Computed values

orthorhombic BaMgY$_{2}$O$_{5}$ [Immm, #71] | r²SCAN | formation energy -3.49 eV/atom
lithium palladium iodide (Li2PdI6) [P-31m], 2D sheet, 1L | r²SCAN+D3(BJ) | formation energy -0.88 eV/atom
orthorhombic CsRbPdH$_{2}$ [Cmcm, #63] | LDA | formation energy -0.31 eV/atom
tetragonal LiHg$_{2}$GaTe$_{4}$ [I$\bar{4}$2m, #121] | r²SCAN | formation energy -0.47 eV/atom
trigonal V$_{2}$W$_{4}$CN$_{5}$ [P3m1, #156] | HSE06 | formation energy -0.47 eV/atom
orthorhombic VPd [Pnma, #62] | PBEsol | formation energy -0.18 eV/atom
Au2AgZn [R-3m] | r²SCAN+SOC (remark: doubtful: it includes the strain energy of another functional's geometry) | formation energy -0.11 eV/atom
tetragonal WO$_{3}$ [P4/nmm, #129] | PBEsol | formation energy -2.18 eV/atom [measured: WO3 (P21/c): formation enthalpy = -836.8 kJ/mol (298 K)]
orthorhombic Cu$_{2}$Fe$_{2}$Co$_{2}$SnGe$_{3}$ [Pmm2, #25] | PBEsol | formation energy -0.15 eV/atom
12H polytype of CdI$_{2}$ [P$\bar{3}$m1, #164], 2D sheet, 1 ML | vdW-DF-cx (remark: doubtful: it includes the strain energy of another functional's geometry) | formation energy -0.80 eV/atom
monoclinic B$_{4}$PAs$_{2}$Sb [Cm, #8] | PET-MAD-S 1.6 (machine-learned potential) | formation energy -0.04 eV/atom
rhombohedral Ge$_{6}$AsNO$_{8}$F$_{6}$ [R3, #146] | rev-vdW-DF2 | formation energy -1.48 eV/atom
Sc4TlIn3Se8 [R-3m] | PBEsol | formation energy -1.20 eV/atom
tetragonal Ti$_{8}$Co$_{5}$Ir$_{3}$ [I4/mmm, #139] | vdW-DF-cx (remark: doubtful: it includes the strain energy of another functional's geometry) | formation energy -0.58 eV/atom
tetragonal BeCd$_{2}$HgTe$_{4}$ [I$\bar{4}$2m, #121] | r²SCAN | formation energy -0.43 eV/atom
MgRhSi2 [Cmcm] | HSE06 (remark: doubtful: it includes the strain energy of another functional's geometry) | formation energy -0.62 eV/atom
Ge4Si9C [Cm] | HSE06 | formation energy 0.12 eV/atom
orthorhombic HgZnSn$_{2}$Sb$_{4}$ [Ama2, #40] | PBEsol | formation energy 0.04 eV/atom
ScNi2P2 [I4/mmm] | PET-OMat-S (machine-learned potential) | formation energy -0.95 eV/atom
rhombohedral HgInPSe [R3m, #160] | r²SCAN | formation energy -0.33 eV/atom
monoclinic CuCd$_{2}$GaTeS$_{3}$ [Cm, #8] | PBEsol | formation energy -0.49 eV/atom
cubic BaSrCaRuO$_{6}$ [F$\bar{4}$3m, #216] | r²SCAN (remark: not the ground state) | formation energy -2.40 eV/atom
trigonal Cd$_{2}$ZnSSe$_{2}$ [P3m1, #156] | PET-OMat-S (machine-learned potential) | formation energy -0.65 eV/atom
Zr5Fe4Rh [P4/mmm] | MACE-MPA-0 (machine-learned potential) | formation energy -0.31 eV/atom